Calculated properties

PBE+D3(BJ) gives ordered InSe0.5S0.5 (R3m) (remark: doubtful: the cell and its end members may not have kept one structure) an energy of mixing from InSe and InS in the R3m structure of 6.160 meV/atom.
When BN (cubic, F-43m) is measured, the electron affinity is -0.3 eV. rVV10 predicts that a nanosheet of rhombohedral BN (2 layers) (remark: doubtful) has an electron affinity of 1.49 eV.
EAM (force field) gives FeCoPt6Ni4 (I4/mmm) a bulk modulus of 217 GPa.
PBEsol predicts that Mo replacing Nb (Mo_Nb) in ordered Ta0.5Nb0.5C (C2/m) (25% Mo) has a density of states within about 0.4 eV of the Fermi level of 0.321 states/eV per atom.
PBEsol gives the (110) surface plane of B1 BaS (11.2 Å film) a surface energy of 0.73 J/m2.
PBE predicts that a neutral Se vacancy in GeSe (Pnma) (under +2% of biaxial strain in the (100) plane, 32-atom cell, Se-rich) (remark: doubtful: it includes the strain energy of another functional's geometry) has a formation energy of 2.21 eV.
PBEsol+D3(BJ) gives ordered ZnSnSe1.5Te1.5 (Cm) a density of states within about 0.2 eV of the Fermi level of 0.358 states/eV per atom.
WC predicts that W replacing Mo (W_Mo) in TaMoN2 (P-3m1) (1 in 9) has a density of states within about 0.4 eV of the Fermi level of 0.357 states/eV per atom.
r2SCAN+D3(BJ) gives a nanosheet of WMo2S3Se3 (Cm) (1 layer) (remark: doubtful) an electron affinity of 3.91 eV.
r2SCAN predicts that TaNbO5 (P2_1/m) has a volume of 13.9 Å³/atom.
rVV10 predicts that the (010) surface plane of LiBi2 (Cmcm) (22.9 Å film) has a calculated band gap of 0.00 eV.
MEAM (force field) predicts that the (100) surface plane of PtNi5 (Cmmm) (7.2 Å film) has a surface energy of 1.93 J/m2.
LDA gives a (010) film of NiCu2 (about 11 Å thick, with Ag for the outermost Cu) (remark: doubtful) a magnetic moment of 0.02 μB/atom.
PBE gives the (101) surface of NaGaSe2 (I4/mcm) (9.9 Å film) an ionization potential of 5.38 eV.
PBE gives FeNiSi2 (P2_1) a bulk modulus of 208 GPa.
LDA gives Ru replacing Fe (Ru_Fe) (next to 8 Fe) in Fe9Co7 (Pm-3m) (11.1% Ru) a density of states within about 0.4 eV of the Fermi level of 1.045 states/eV per atom, a spin polarisation near the Fermi level of -38.89 %, a net spin moment of the cell of 33.8 μB and a largest spin moment on one atom of 2.631 μB.
PBEsol gives La replacing Ba (La_Ba) in cubic BaF2 (1 in 8) a substitution energy of 1.31 eV.
SevenNet-0 (machine-learned potential) predicts that ordered Si0.75Ge0.25O2 (P-4m2) has a formation energy of -2.51 eV/atom.
MACE-MPA-0+D3(BJ) (machine-learned potential) gives ordered AgBr0.25Cl0.25I0.5 (I4mm) (remark: doubtful: it relaxed to a cell whose proportions differ from the given one's by over 8%) a volume of 27.5 Å³/atom.
AM05 gives the (11-20) surface plane of PtAgCu3 (R3m) (4.1 Å film) (remark: doubtful: it includes the strain energy of another functional's geometry) a surface energy of 2.03 J/m2.
Experimentally, bulk CuI (F-43m) has a band gap of 3.0 eV. HSE06 predicts that the (10-10) surface plane of wurtzite CuI (14.5 Å film) has a calculated smallest direct gap of 2.885 eV.
Experiment gives In0.5Al0.5N (alloy, wurtzite, P63mc) an optical gap of 2.56 eV (film, sputtered on sapphire, degenerate n-type 10^20-10^21 cm-3, Burstein-Moss shifted). HSE06@PBE predicts that ordered In0.5Al0.5N (P3m1) has a calculated widest gap near the Fermi level of 1.941 eV and a calculated gap between filled and empty levels of 1.941 eV.
PBE+D3(BJ) gives ordered W0.75Mo0.25Te1.75Se0.25 (Pm) a mean distance from Te to its 3 nearest neighbours of 2.749 Å and a mean distance from Se to its 3 nearest neighbours of 2.654 Å.
PBE predicts that a sheet of GaTe has an electron affinity of 3.63 eV.